{"formula": "amorphous SiO2 with 4.1 OH per 100 Å² of surface", "case": "bis(acetylacetonato)dicarbonylruthenium adsorbed on a full inhibitor layer of (dimethylamino)trimethylsilane (bound by SiMe3(NMe2) + H* → SiC3H9* + C2H7N; 2.8 per nm²), less one molecule per cell,, 1.45 nm² cell, gas at 10 Pa", "xc": "transition-state theory on HSE06-D3(BJ)//r²SCAN+rVV10", "remark": "not checked against measurements; crowded by its periodic images; one patch of a glass that a learned potential made; the slab has a lower form; with estimated vibrations", "log10 of the fractional coverage of physisorbed or chemisorbed intact molecules in equilibrium with the gas at 250 °C, not counting reactions": -8.2}